An O atom (bonded to 1 Ga and 2 Zn; 2.82 Å from the defect) at interstitial H (charge +1; as a hydroxyl; nearest metals Zn at 2.3 Å, Zn at 2.5 Å, Ga at 2.6 Å, Zn at 2.8 Å and Zn at 2.9 Å) in amorphous gallium zinc oxide with an atomic Ga:Zn ratio of 1:2 was studied in r²SCAN (remark: not checked against measurements; a learned potential made the glass; without the cell's charged background, about 0.2 eV higher per unit of positive charge; with the core hole its sign may differ), where its initial-state O 1s binding-energy shift (relative to its element's mean in the defect-free film) equals 0.06 eV and its initial-state O 1s binding-energy shift (relative to the same atom without the defect) equals 0.17 eV.